Computed values

Calculations on NiRhZnSn [F-43m] with r2SCAN meta-GGA yield a reflectance (450 nm) of 40 %, a reflectance (550 nm) of 42 %, a reflectance (633 nm) of 47 % and a reflectance (650 nm) of 48 %.
With r2SCAN meta-GGA, we obtain for Hf2TiInC [P4/mmm] a reflectance (450 nm) of 52 %, a reflectance (550 nm) of 48 %, a reflectance (633 nm) of 42 % and a reflectance (650 nm) of 41 %.
With r2SCAN meta-GGA, we obtain for Mg7Zn3 [C2/m] a reflectance (450 nm) of 86 %, a reflectance (550 nm) of 86 %, a reflectance (633 nm) of 86 % and a reflectance (650 nm) of 86 %.
Calculations on RhPt14Sb [Cmmm] with r2SCAN meta-GGA yield a reflectance (450 nm) of 66 %, a reflectance (550 nm) of 71 %, a reflectance (633 nm) of 75 % and a reflectance (650 nm) of 76 %.
Calculations on CrFeRuGe [F-43m] with r2SCAN meta-GGA yield a reflectance (450 nm) of 56 %, a reflectance (550 nm) of 58 %, a reflectance (633 nm) of 58 % and a reflectance (650 nm) of 58 %.
With r2SCAN meta-GGA, we obtain for RhCu7 [Fm-3m] a reflectance (450 nm) of 64 %, a reflectance (550 nm) of 70 %, a reflectance (633 nm) of 71 % and a reflectance (650 nm) of 70 %.
With r2SCAN meta-GGA, we obtain for Rh2NiSi [Fm-3m] a reflectance (450 nm) of 54 %, a reflectance (550 nm) of 55 %, a reflectance (633 nm) of 55 % and a reflectance (650 nm) of 55 %.
Calculations on RhPtAgIn [F-43m] with r2SCAN meta-GGA yield a reflectance (450 nm) of 53 %, a reflectance (550 nm) of 53 %, a reflectance (633 nm) of 55 % and a reflectance (650 nm) of 56 %.
Calculations on FeNi [Pmma] with r2SCAN meta-GGA yield a reflectance (450 nm) of 63 %, a reflectance (550 nm) of 63 %, a reflectance (633 nm) of 59 % and a reflectance (650 nm) of 58 %.
With r2SCAN meta-GGA, we obtain for CaLa2Au3 [P4/mmm] a reflectance (450 nm) of 37 %, a reflectance (550 nm) of 65 %, a reflectance (633 nm) of 63 % and a reflectance (650 nm) of 62 %.
With r2SCAN meta-GGA, we obtain for Sr2RhIr3Ge4 [P-4m2] a reflectance (450 nm) of 53 %, a reflectance (550 nm) of 51 %, a reflectance (633 nm) of 59 % and a reflectance (650 nm) of 60 %.
With r2SCAN meta-GGA, we obtain for Pd3SnSb2 [P21/m] a reflectance (450 nm) of 56 %, a reflectance (550 nm) of 60 %, a reflectance (633 nm) of 64 % and a reflectance (650 nm) of 65 %.
With r2SCAN meta-GGA, we obtain for LaYCuZn [P4mm] a reflectance (450 nm) of 57 %, a reflectance (550 nm) of 50 %, a reflectance (633 nm) of 51 % and a reflectance (650 nm) of 52 %.
Calculations on LaRhGa [Pnma] with r2SCAN meta-GGA yield a reflectance (450 nm) of 51 %, a reflectance (550 nm) of 54 %, a reflectance (633 nm) of 52 % and a reflectance (650 nm) of 51 %.
With r2SCAN meta-GGA, we obtain for Ti3Nb [P63/mmc] a reflectance (450 nm) of 57 %, a reflectance (550 nm) of 63 %, a reflectance (633 nm) of 61 % and a reflectance (650 nm) of 60 %.
With r2SCAN meta-GGA, we obtain for Zr4AuAs [P4/mcc] a reflectance (450 nm) of 52 %, a reflectance (550 nm) of 59 %, a reflectance (633 nm) of 60 % and a reflectance (650 nm) of 59 %.
With r2SCAN meta-GGA, we obtain for SrRhPb [C2/m] a reflectance (450 nm) of 44 %, a reflectance (550 nm) of 52 %, a reflectance (633 nm) of 57 % and a reflectance (650 nm) of 57 %.
With r2SCAN meta-GGA, we obtain for Hf3Mn2Rh [P4/mmm] a reflectance (450 nm) of 50 %, a reflectance (550 nm) of 50 %, a reflectance (633 nm) of 52 % and a reflectance (650 nm) of 52 %.
With r2SCAN meta-GGA, we obtain for Sc2Ni4Zn5 [Fmmm] a reflectance (450 nm) of 54 %, a reflectance (550 nm) of 51 %, a reflectance (633 nm) of 51 % and a reflectance (650 nm) of 51 %.
Calculations on TaPd2Au [Pmmm] with r2SCAN meta-GGA yield a reflectance (450 nm) of 51 %, a reflectance (550 nm) of 54 %, a reflectance (633 nm) of 51 % and a reflectance (650 nm) of 50 %.
Calculations on CaRu2GeP [I4mm] with r2SCAN meta-GGA yield a reflectance (450 nm) of 40 %, a reflectance (550 nm) of 46 %, a reflectance (633 nm) of 43 % and a reflectance (650 nm) of 42 %.
With r2SCAN meta-GGA, we obtain for La2Pt3AuSb4 [P-4m2] a reflectance (450 nm) of 51 %, a reflectance (550 nm) of 53 %, a reflectance (633 nm) of 51 % and a reflectance (650 nm) of 50 %.
Calculations on Ti2IrPt [P4/mmm] with r2SCAN meta-GGA yield a reflectance (450 nm) of 54 %, a reflectance (550 nm) of 52 %, a reflectance (633 nm) of 55 % and a reflectance (650 nm) of 55 %.
With r2SCAN meta-GGA, we obtain for DyRh2Si2 [I4/mmm] a reflectance (450 nm) of 41 %, a reflectance (550 nm) of 55 %, a reflectance (633 nm) of 57 % and a reflectance (650 nm) of 58 %.
Calculations on Ca2MgZn [P4/mmm] with r2SCAN meta-GGA yield a reflectance (450 nm) of 61 %, a reflectance (550 nm) of 57 %, a reflectance (633 nm) of 51 % and a reflectance (650 nm) of 52 %.
With r2SCAN meta-GGA, we obtain for Y2Sc4Si3O2 [I4/mmm] a reflectance (450 nm) of 41 %, a reflectance (550 nm) of 41 %, a reflectance (633 nm) of 42 % and a reflectance (650 nm) of 42 %.
With r2SCAN meta-GGA, we obtain for Pt3Cu3Ga2 [Pmmm] a reflectance (450 nm) of 55 %, a reflectance (550 nm) of 58 %, a reflectance (633 nm) of 62 % and a reflectance (650 nm) of 63 %.
With r²SCAN+rVV10, we obtain for Sr2Sn2Bi [P4/mbm] a reflectance (450 nm) of 48 %, a reflectance (550 nm) of 56 %, a reflectance (633 nm) of 56 % and a reflectance (650 nm) of 54 %.
Calculations on Sr2CaPt4In3 [P-4m2] with r2SCAN meta-GGA yield a reflectance (450 nm) of 38 %, a reflectance (550 nm) of 53 %, a reflectance (633 nm) of 58 % and a reflectance (650 nm) of 58 %.
With r2SCAN meta-GGA, we obtain for Cu3Ag [R-3m] a reflectance (450 nm) of 57 %, a reflectance (550 nm) of 69 %, a reflectance (633 nm) of 77 % and a reflectance (650 nm) of 79 %.
With r²SCAN+rVV10, we obtain for Sb2S [P-3m1] a reflectance (450 nm) of 57 %, a reflectance (550 nm) of 55 %, a reflectance (633 nm) of 53 % and a reflectance (650 nm) of 52 %.
With r²SCAN+rVV10, we obtain for Sr3Pt2Sb4 [C2/m] a reflectance (450 nm) of 44 %, a reflectance (550 nm) of 40 %, a reflectance (633 nm) of 40 % and a reflectance (650 nm) of 41 %.